{"compound": "InGaS3", "space_group": "P6_3/mmc", "method": "MACE-MPA-0 (machine-learned potential)", "shear modulus (Hill average) [GPa]": 27.68, "Young's modulus (Hill average) [GPa]": 74.34, "elastic constant C11 [GPa]": 112.0, "elastic constant C12 [GPa]": 77.89, "elastic constant C13 [GPa]": 45.94, "elastic constant C33 [GPa]": 146.7}
{"compound": "Ca2CdAl7", "space_group": "P4mm", "method": "PET-OMAD-S (machine-learned potential)", "shear modulus (Hill average) [GPa]": 23.44, "Young's modulus (Hill average) [GPa]": 61.65, "elastic constant C11 [GPa]": 75.37, "elastic constant C12 [GPa]": 44.09, "elastic constant C13 [GPa]": 38.14, "elastic constant C33 [GPa]": 115.4}
{"compound": "InGaB2N4", "space_group": "I-42m", "method": "PET-OMat-S (machine-learned potential)", "shear modulus (Hill average) [GPa]": 133.9, "Young's modulus (Hill average) [GPa]": 333.4, "elastic constant C11 [GPa]": 336.6, "elastic constant C12 [GPa]": 144.1, "elastic constant C13 [GPa]": 147.6, "elastic constant C33 [GPa]": 421.0}
{"compound": "Ba4AsP11", "space_group": "P1", "method": "PET-MAD-S 1.6 (machine-learned potential)", "shear modulus (Hill average) [GPa]": 21.37, "Young's modulus (Hill average) [GPa]": 54.26, "highest zone-centre vibration of the computed cell [cm⁻¹]": 443.2, "energy of mixing from BaP3 and BaAs3 in the P21/c structure [meV/atom]": 2.139, "Poisson's ratio (Hill average)": 0.269, "longitudinal speed of sound in a polycrystal [km/s]": 4.163}
{"compound": "RbTaOBr4", "space_group": "C2", "method": "HSE06+D3(BJ)", "shear modulus (Hill average) [GPa]": 15.29, "Young's modulus (Hill average) [GPa]": 36.83, "Poisson's ratio (Hill average)": 0.205}
{"compound": "Ca3MnC4", "space_group": "C2/m", "method": "MACE-MPA-0 (machine-learned potential)", "shear modulus (Hill average) [GPa]": 29.85, "Young's modulus (Hill average) [GPa]": 76.78, "Poisson's ratio (Hill average)": 0.286, "longitudinal speed of sound in a polycrystal [km/s]": 5.898, "transverse speed of sound in a polycrystal [km/s]": 3.229, "elastic Debye temperature [K]": 423.8}
{"compound": "TiAl4", "space_group": "I4/mmm", "method": "PET-OMAD-S (machine-learned potential)", "shear modulus (Hill average) [GPa]": 37.93, "Young's modulus (Hill average) [GPa]": 98.90, "elastic constant C11 [GPa]": 154.7, "elastic constant C12 [GPa]": 47.39, "elastic constant C13 [GPa]": 51.84, "elastic constant C33 [GPa]": 144.2}
{"compound": "KLuO2", "space_group": "P6_3/mmc", "method": "PET-OMAD-S (machine-learned potential)", "shear modulus (Hill average) [GPa]": 48.83, "Young's modulus (Hill average) [GPa]": 115.8, "elastic constant C11 [GPa]": 157.1, "elastic constant C12 [GPa]": 73.04, "elastic constant C13 [GPa]": 9.58, "elastic constant C33 [GPa]": 95.38}
{"compound": "ZnSb2Se", "space_group": "R3m", "method": "PBEsol+D3", "shear modulus (Hill average) [GPa]": 18.32, "Young's modulus (Hill average) [GPa]": 48.78, "elastic constant C11 [GPa]": 80.89, "elastic constant C12 [GPa]": 37.02, "elastic constant C13 [GPa]": 33.34, "elastic constant C33 [GPa]": 67.61}
{"compound": "In5As2Sb3", "space_group": "Imm2", "method": "DFT-PBEsol", "shear modulus (Hill average) [GPa]": 22.58, "Young's modulus (Hill average) [GPa]": 58.39, "Poisson's ratio (Hill average)": 0.293, "Vickers hardness (empirical estimate) [GPa]": 3.409, "longitudinal speed of sound in a polycrystal [km/s]": 3.689, "transverse speed of sound in a polycrystal [km/s]": 1.996}
{"compound": "Mg2Si2GeO8", "space_group": "C2", "method": "MACE-MPA-0+D3(BJ) (machine-learned potential)", "shear modulus (Hill average) [GPa]": 68.95, "Young's modulus (Hill average) [GPa]": 182.9, "Poisson's ratio (Hill average)": 0.326, "longitudinal speed of sound in a polycrystal [km/s]": 8.066, "transverse speed of sound in a polycrystal [km/s]": 4.097, "elastic Debye temperature [K]": 645.6}
{"compound": "CoPdNi2N", "space_group": "P4/mmm", "method": "MACE-MPA-0 (machine-learned potential)", "remark": "not the ground state", "shear modulus (Hill average) [GPa]": 76.38, "Young's modulus (Hill average) [GPa]": 202.9, "elastic constant C11 [GPa]": 307.5, "elastic constant C12 [GPa]": 135.4, "elastic constant C13 [GPa]": 148.9, "elastic constant C33 [GPa]": 292.6}
{"compound": "ZrTa3Cr8", "space_group": "P-4m2", "method": "PET-OMat-S (machine-learned potential)", "shear modulus (Hill average) [GPa]": 76.86, "Young's modulus (Hill average) [GPa]": 207.2, "elastic constant C11 [GPa]": 333.3, "elastic constant C12 [GPa]": 165.8, "elastic constant C13 [GPa]": 181.2, "elastic constant C33 [GPa]": 317.3}
{"compound": "ZrV2C2", "space_group": "Immm", "method": "SevenNet-l3i5 (machine-learned potential)", "shear modulus (Hill average) [GPa]": 91.99, "Young's modulus (Hill average) [GPa]": 240.4, "Poisson's ratio (Hill average)": 0.306, "longitudinal speed of sound in a polycrystal [km/s]": 7.531, "transverse speed of sound in a polycrystal [km/s]": 3.978, "elastic Debye temperature [K]": 571.9}
{"compound": "CdGa2GeAs4", "space_group": "I-42m", "method": "DFT-PBEsol", "shear modulus (Hill average) [GPa]": 35.07, "Young's modulus (Hill average) [GPa]": 89.00, "elastic constant C11 [GPa]": 97.31, "elastic constant C12 [GPa]": 47.92, "elastic constant C13 [GPa]": 48.45, "elastic constant C33 [GPa]": 93.17}
{"compound": "Sc4RuIr3", "space_group": "Im-3m", "method": "PET-OMAD-S (machine-learned potential)", "shear modulus (Hill average) [GPa]": 77.82, "Young's modulus (Hill average) [GPa]": 200.9, "highest zone-centre vibration of the computed cell [cm⁻¹]": 286.0, "energy of mixing from ScIr and ScRu in the Pm-3m structure [meV/atom]": -35.05, "Poisson's ratio (Hill average)": 0.291, "longitudinal speed of sound in a polycrystal [km/s]": 4.879}
{"compound": "AgAlF6", "space_group": "R-3", "method": "SevenNet-0 (machine-learned potential)", "shear modulus (Hill average) [GPa]": 21.61, "Young's modulus (Hill average) [GPa]": 52.86, "elastic constant C11 [GPa]": 53.94, "elastic constant C12 [GPa]": 3.78, "elastic constant C13 [GPa]": 30.48, "elastic constant C33 [GPa]": 76.14}
{"compound": "Al5N2As3", "space_group": "Imm2", "method": "PET-MAD-S 1.6 (machine-learned potential)", "shear modulus (Hill average) [GPa]": 62.71, "Young's modulus (Hill average) [GPa]": 156.9, "Poisson's ratio (Hill average)": 0.251, "longitudinal speed of sound in a polycrystal [km/s]": 7.028, "transverse speed of sound in a polycrystal [km/s]": 4.050, "elastic Debye temperature [K]": 522.4}
{"compound": "MgCdZn2Se2S2", "space_group": "C2", "method": "CAM-B3LYP", "shear modulus (Hill average) [GPa]": 26.97, "Young's modulus (Hill average) [GPa]": 70.79, "highest zone-centre vibration of the computed cell [cm⁻¹]": 349.8, "energy of mixing from MgCdZn2Se4 and MgCdZn2S4 in the I-42m structure [meV/atom]": 5.141, "Poisson's ratio (Hill average)": 0.312, "longitudinal speed of sound in a polycrystal [km/s]": 4.790}
{"compound": "BaCa2Sb2", "space_group": "P-3m1", "method": "PET-OMAD-S (machine-learned potential)", "shear modulus (Hill average) [GPa]": 16.59, "Young's modulus (Hill average) [GPa]": 42.26, "elastic constant C11 [GPa]": 54.83, "elastic constant C12 [GPa]": 23.41, "elastic constant C13 [GPa]": 23.49, "elastic constant C33 [GPa]": 35.84}
{"compound": "Mg3Mn2HgTe6", "space_group": "P3m1", "method": "MACE-MPA-0 (machine-learned potential)", "remark": "not the ground state", "shear modulus (Hill average) [GPa]": 12.59, "Young's modulus (Hill average) [GPa]": 33.89, "elastic constant C11 [GPa]": 55.41, "elastic constant C12 [GPa]": 30.02, "elastic constant C13 [GPa]": 24.59, "elastic constant C33 [GPa]": 60.92}
{"compound": "SrCdIn2Ge", "space_group": "I4mm", "method": "SevenNet-l3i5 (machine-learned potential)", "remark": "doubtful: it relaxed to a cell whose proportions differ from the given one's by over 8%", "shear modulus (Hill average) [GPa]": 5.83, "Young's modulus (Hill average) [GPa]": 16.54, "elastic constant C11 [GPa]": 41.61, "elastic constant C12 [GPa]": 32.53, "elastic constant C13 [GPa]": 27.62, "elastic constant C33 [GPa]": 43.49}
{"compound": "YRhInAl4", "space_group": "P4/mmm", "method": "SevenNet-l3i5 (machine-learned potential)", "shear modulus (Hill average) [GPa]": 38.78, "Young's modulus (Hill average) [GPa]": 102.3, "elastic constant C11 [GPa]": 158.1, "elastic constant C12 [GPa]": 55.69, "elastic constant C13 [GPa]": 69.13, "elastic constant C33 [GPa]": 145.9}
{"compound": "gallium tantalate (GaTaO4)", "space_group": "F-43m", "method": "DFT-PBEsol", "shear modulus (Hill average) [GPa]": 17.97, "Young's modulus (Hill average) [GPa]": 50.71, "elastic constant C11 [GPa]": 109.5, "elastic constant C12 [GPa]": 86.92, "elastic constant C44 [GPa]": 24.55}